{"compound": "Ag", "space_group": "Fm-3m", "system": "adsorbed atomic S on the (111) surface, unreconstructed, with the B step (close-packed, with a triangular microfacet), on the vicinal (332) surface with terraces 13.2 Å wide, one S per 8.6 Å of step, with S at the step, in an hcp hollow, bonded to 1 Ag of the step's edge and 2 Ag of the terrace", "method": "DFT (PBEsol)", "remark": "not checked against measurements; on a coarse k-mesh; may be a saddle", "relative energy (lowest-energy step site set to zero) [eV]": 0.32}
{"compound": "Ru", "space_group": "P6_3/mmc, No. 194", "system": "atomic oxygen adsorbed on the (0001) surface, O coordinated to 2 edge Ru at the A step (close-packed, square microfacet) of the unreconstructed stepped (01-19) surface, 10.5 Å mean terrace width, A/B steps alternating, 1 O every 8.1 Å along the step", "method": "DFT (PBEsol)", "remark": "not checked against measurements; on a coarse k-mesh; may be a saddle", "relative energy (lowest-energy step site set to zero) [eV]": 0.18}
{"compound": "Cu", "space_group": "Fm-3m, No. 225", "system": "atomic oxygen adsorbed on the (111) surface, unreconstructed (557) slab with close-packed, square-faceted steps and 12.4 Å terraces, 1 O per 7.6 Å of step length, occupying a 3-fold hcp hollow just below the step with 2 terrace and 1 step-foot Cu neighbors", "method": "DFT (PBEsol)", "remark": "not checked against measurements; on a coarse k-mesh; may be a saddle", "relative energy (lowest-energy step site set to zero) [eV]": 0.44}
{"compound": "Ni", "space_group": "Fm-3m, No. 225", "system": "atomic oxygen adsorbed on the (111) surface, O at the A-type step, bound to 2 step-edge and 2 step-foot Ni atoms, unreconstructed vicinal (557) surface, terrace width 12.0 Å, one O per 7.3 Å of step length", "method": "DFT (PBEsol)", "remark": "not checked against measurements; on a coarse k-mesh; may be a saddle", "relative energy (lowest-energy step site set to zero) [eV]": 0.29}
{"compound": "Pt", "space_group": "Fm-3m, No. 225", "system": "atomic oxygen adsorbed on the (111) surface, step-bound O* with 2 edge-row and 1 foot-row Pt as bonded neighbors, 1 O* per 8.3 Å of close-packed B step (triangular microfacet), unreconstructed vicinal (332), 12.8 Å terraces", "method": "DFT (PBEsol)", "remark": "not checked against measurements; on a coarse k-mesh; may be a saddle", "relative energy (lowest-energy step site set to zero) [eV]": 0.34}